When the reaction Si-Si + H2O → Si-OH + H-Si of one molecule with one Si-Si bond in a-SiO_x with x = 1.75 (simulation cell: Si40O70) (at one 2.35 Å bond picked for a low product and as typical, with the attacked Si bonded to 3 O and 1 Si, and the leaving Si to 3 O and 1 Si at angles of 102°, 103° and 132° to the bond, before the molecule comes) is calculated with r2SCAN+rVV10 (remark: the glass is a bond-switching model), the Bader atomic charge Q of the attacked silicon centre is 2.55 e and the Bader charge q(Si) of the leaving atom is 2.36 e. When the reaction Si-H + HCl → Si-Cl + H2 of one molecule with one Si-H bond in hydrogenated amorphous silicon carbonitride (a-SiCN:H, 39 at.% H, Si36N22C28H54 cell) (at one 1.5 Å bond picked for a low transition state, with the attacked Si bonded to 1 H, 2 N and 1 C, and the leaving H to 1 Si, before the molecule comes) is calculated with r2SCAN+rVV10 (remark: the glass is a bond-switching model), the Bader atomic charge Q of the attacked silicon centre is 2.93 e and the Bader charge q(H) of the leaving atom is -0.70 e. We ran r2SCAN+rVV10 on the reaction Si-N + H2 → Si-H + H-N of one molecule with one Si-N bond in silicon-rich hydrogenated amorphous silicon nitride (SiN:H) with 13% H (modelled as Si52N56H16) (at one 1.85 Å bond picked for a low transition state, with the attacked Si bonded to 4 N, and the leaving N to 3 Si at angles of 110° and 131° to the bond, at the transition state) (remark: the glass is a bond-switching model) and found that its Bader atomic charge Q of the attacked silicon centre is 3.04 e, its Bader charge q(N) of the leaving atom is -2.15 e, its AIM charge on the attacking hydrogen atom from the reactant molecule is -0.37 e and its Bader charge on the transferred H atom is 0.23 e. When the reaction Si-O + HF → Si-F + H-O of one molecule with one Si-O bond in amorphous SiOₓ with x = 1.5 (modelled as Si44O66) (at one 1.66 Å bond picked for a low transition state, with the attacked Si bonded to 3 O and 1 Si, and the leaving O to 2 Si at an angle of 121° to the bond, before the molecule comes) is calculated with r2SCAN+rVV10 (remark: the glass is a bond-switching model), the Bader atomic charge Q of the attacked silicon centre is 2.34 e and the Bader charge q(O) of the leaving atom is -1.63 e. When the reaction Si-O + H2O → Si-OH + H-O of one molecule with one Si-O bond in low-density amorphous SiO2 (initial state with the molecule next to one 1.63 Å bond chosen for a low-lying TS, where the attacked Si has 4 O neighbors and the leaving O has 2 Si, at 125° to that bond) is calculated with r2SCAN+rVV10 (remark: the glass is a bond-switching model), the Bader atomic charge Q of the attacked silicon centre is 3.26 e, the Bader charge q(O) of the leaving atom is -1.63 e, the Bader charge of the molecule-derived O is -1.28 e and the Bader charge on the transferred H atom is 0.64 e. When the reaction Si-H + H2S → Si-SH + H2 of one molecule with one Si-H bond in amorphous SiN:H network in which H makes up 20% of the atoms (Si44N62H26 cell) (at one 1.47 Å bond picked for a low transition state, with the attacked Si bonded to 1 H and 3 N, and the leaving H to 1 Si, with the molecule beside it, before it reacts) is calculated with r2SCAN+rVV10 (remark: the glass is a bond-switching model), the Bader atomic charge Q of the attacked silicon centre is 2.96 e, the Bader charge q(H) of the leaving atom is -0.66 e, the Bader charge of the molecule-derived S is -0.06 e and the Bader charge on the transferred H atom is 0.00 e. When the reaction Si-OH + H2O → Si-OH + H2O of one molecule with one Si-OH bond in Si36O75H6 model of amorphous SiO2 with a 1:6 OH-to-Si ratio (at one 1.62 Å bond picked for a low product, with the attacked Si bonded to 4 O, and the leaving O to 1 H and 1 Si at an angle of 116° to the bond, before the molecule comes) is calculated with r2SCAN+rVV10 (remark: the glass is a bond-switching model), the Bader atomic charge Q of the attacked silicon centre is 3.26 e and the Bader charge q(O) of the leaving atom is -1.44 e. We ran r2SCAN+rVV10 on the reaction Si-N + HF → Si-F + H-N of one molecule with one Si-N bond in hydrogenated amorphous silicon carbonitride (a-SiCN:H, 21 at.% H, Si46N32C26H28 cell) (at one 1.79 Å bond picked for a low product, with the attacked Si bonded to 1 H and 3 N, and the leaving N to 3 Si at angles of 89° and 120° to the bond, in the product) (remark: the glass is a bond-switching model) and found that its Bader atomic charge Q of the attacked silicon centre is 3.05 e, its Bader charge q(N) of the leaving atom is -2.01 e, its Bader charge of the molecule-derived F is -0.87 e and its Bader charge on the transferred H atom is 0.45 e. When the reaction Si-CH3 + NH3 → Si-NH2 + CH4 of one molecule with one Si-CH3 bond in OSG (SiCOH) with one methyl group per Si atom (modeled as Si22C22O33H66) (at one 1.84 Å bond picked for a low transition state, with the attacked Si bonded to 3 O and 1 C, and the leaving C to 3 H and 1 Si at angles of 111°, 111° and 112° to the bond, before the molecule comes) is calculated with r2SCAN+rVV10 (remark: the glass is a bond-switching model), the Bader atomic charge Q of the attacked silicon centre is 3.14 e and the Bader charge q(C) of the leaving atom is -0.73 e. We ran r2SCAN+rVV10 on the reaction Si-O + HBr → Si-Br + H-O of one molecule with one Si-O bond in organosilicate glass (SiCOH) with CH3/Si = 2/3 (Si27C18O45H54 model) (precursor state, intact molecule beside a representative 1.61 Å bond in a 145° Si–O–Si bridge, target Si bound to 4 O, departing O to 2 Si) (remark: the glass is a bond-switching model) and found that its Bader atomic charge Q of the attacked silicon centre is 3.28 e, its Bader charge q(O) of the leaving atom is -1.64 e, its Bader charge of the molecule-derived Br is -0.26 e and its Bader charge on the transferred H atom is 0.24 e. When the reaction Si-O + H2O → Si-OH + H-O of one molecule with one Si-O bond in amorphous SiOCN with 11 at.% H (Si40O40N18C10H14 model) (at one 1.66 Å bond picked as typical, with the attacked Si bonded to 2 O, 1 N and 1 C, and the leaving O to 2 Si at an angle of 120° to the bond, at the transition state) is calculated with r2SCAN+rVV10 (remark: the glass is a bond-switching model; the attacked bond doesn't fully break), the Bader atomic charge Q of the attacked silicon centre is 3.10 e, the Bader charge q(O) of the leaving atom is -1.55 e, the Bader charge of the molecule-derived O is -1.42 e and the Bader charge on the transferred H atom is 0.65 e. When the reaction Si-CH3 + HF → Si-F + CH4 of one molecule with one Si-CH3 bond in OSG network (SiCOH) of composition Si30C10O55H30 with a third as many CH3 groups as silicon atoms (at one 1.84 Å bond picked for a low transition state, with the attacked Si bonded to 3 O and 1 C, and the leaving C to 3 H and 1 Si at angles of 110°, 111° and 112° to the bond, before the molecule comes) is calculated with r2SCAN+rVV10 (remark: the glass is a bond-switching model), the Bader atomic charge Q of the attacked silicon centre is 3.15 e and the Bader charge q(C) of the leaving atom is -0.75 e. When the reaction Si-CH3 + NH3 → Si-NH2 + CH4 of one molecule with one Si-CH3 bond in hydrogenated a-SiC containing 42 atom % H (Si40C44H60 supercell) (at one 1.86 Å bond picked for a low product, with the attacked Si bonded to 4 C, and the leaving C to 3 H and 1 Si at angles of 107°, 113° and 114° to the bond, at the transition state) is calculated with r2SCAN+rVV10 (remark: the glass is a bond-switching model), the Bader atomic charge Q of the attacked silicon centre is 2.70 e, the Bader charge q(C) of the leaving atom is -0.38 e, the Bader charge of the molecule-derived N is -1.50 e and the Bader charge on the transferred H atom is 0.52 e. When the reaction Si-N + H2O → Si-OH + H-N of one molecule with one Si-N bond in amorphous Hf2Si2O5N2 (at one 1.69 Å bond picked for a low transition state, with the attacked Si bonded to 3 O and 1 N, and the leaving N to 1 Si and 3 Hf at angles of 95°, 97° and 138° to the bond, before the molecule comes) is calculated with r2SCAN+rVV10 (remark: a learned potential made the glass), the Bader atomic charge Q of the attacked silicon centre is 3.18 e and the Bader charge q(N) of the leaving atom is -1.96 e. When the reaction Si-O + HF → Si-F + H-O of one molecule with one Si-O bond in boron-doped amorphous silica (4 B per 15 Si, Si30B8O72 supercell) (at one 1.63 Å bond picked for a low product, with the attacked Si bonded to 4 O, and the leaving O to 1 B and 1 Si at an angle of 137° to the bond, in the product) is calculated with r2SCAN+rVV10 (remark: the glass is a bond-switching model), the Bader atomic charge Q of the attacked silicon centre is 3.28 e, the Bader charge q(O) of the leaving atom is -1.44 e, the Bader charge of the molecule-derived F is -0.85 e and the Bader charge on the transferred H atom is 0.66 e. We ran r2SCAN+rVV10 on the reaction Si-O + H2O → Si-OH + H-O of one molecule with one Si-O bond in glassy Si2N2O (at the TS geometry for scission of a representative 1.64 Å bond in a 128° Si–O–Si linkage, attacked Si attached to 1 O and 3 N, leaving-group O to 2 Si) (remark: a learned potential made the glass; the attacked bond doesn't fully break) and found that its Bader atomic charge Q of the attacked silicon centre is 3.10 e, its Bader charge q(O) of the leaving atom is -1.54 e, its Bader charge of the molecule-derived O is -1.42 e and its Bader charge on the transferred H atom is 0.66 e. We ran r2SCAN+rVV10 on the reaction Si-F + HF → Si-F + HF of one molecule with one Si-F bond in fluorosilicate glass (SiOF) with 7% F (modelled as Si36F8O68) (at one 1.58 Å bond picked as typical, with the attacked Si bonded to F at 1.58, O at 1.60, O at 1.61 and O at 1.61 Å, and the leaving F to 1 Si, at the transition state) (remark: the glass is a bond-switching model) and found that its Bader atomic charge Q of the attacked silicon centre is 3.28 e, its Bader charge q(F) of the leaving atom is -0.81 e, its Bader charge of the molecule-derived F is -0.80 e and its Bader charge on the transferred H atom is 0.74 e. We ran r2SCAN+rVV10 on the reaction Si-N + H2S → Si-SH + H-N of one molecule with one Si-N bond in amorphous Si3N4 (at one 1.82 Å bond picked for a low transition state, with the attacked Si bonded to 4 N, and the leaving N to 3 Si at angles of 90° and 134° to the bond, with the molecule beside it, before it reacts) (remark: a learned potential made the glass; other bonds change too; the molecule is no longer intact at the start) and found that its Bader atomic charge Q of the attacked silicon centre is 3.04 e, its Bader charge q(N) of the leaving atom is -2.21 e, its Bader charge of the molecule-derived S is -0.10 e and its Bader charge on the transferred H atom is -0.01 e. When the reaction Si-C + HCl → Si-Cl + H-C of one molecule with one Si-C bond in organosilicate glass (SiCOH) with 25% of the bridging O atoms replaced by CH2 (Si32C16O48H32 supercell) (product configuration for a single 1.87 Å bond chosen for a low saddle-point energy, initial neighbours 2 O and 2 C for the attacked Si, 2 H and 2 Si for the leaving C, angles to the bond at the latter 108°, 108° and 120°) is calculated with r2SCAN+rVV10 (remark: the glass is a bond-switching model), the Bader atomic charge Q of the attacked silicon centre is 3.06 e, the Bader charge q(C) of the leaving atom is -0.75 e, the Bader charge of the molecule-derived Cl is -0.77 e and the Bader charge on the transferred H atom is 0.03 e.